DFT results

Calculations on InAlN2 (space group P3m1) (-1.5% uniaxial strain along [0001]) with MACE-MPA-0 (machine-learned potential) yield a V/N of 13.2 Å^3/atom.
With PET-OMAD-S (machine-learned potential), we obtain for TlAg3Se2 (space group C2/m) (-1.6% biaxial strain in the (001) plane) a V/N of 22.3 Å^3/atom.
Calculations on CuAgCl2 (space group R3m, No. 160) (at 1.5 GPa) with PET-OMAD-S (machine-learned potential) yield a V/N of 20.5 Å^3/atom.
Calculations on ordered CdSe0.5S0.5 (space group P-4m2, No. 115) (-1% uniaxial strain along [100]) with PBEsol yield a V/N of 26.4 Å^3/atom.
With PBEsol, we obtain for ordered Ge0.25Si0.75C (space group R3m, No. 160) a V/N of 10.9 Å^3/atom.
With PBE, we obtain for ordered Cd0.5Hg0.5Se (space group P-4m2, No. 115) (-0.5% biaxial strain in the (001) plane) a V/N of 30.2 Å^3/atom.
With WC, we obtain for SnZn2LaAs (space group P4/nmm, No. 129) a V/N of 21.7 Å^3/atom.
With LDA, we obtain for Pb2ZrTiO6 (space group Pmm2) (+0.75% biaxial strain in the (010) plane) a V/N of 13.3 Å^3/atom.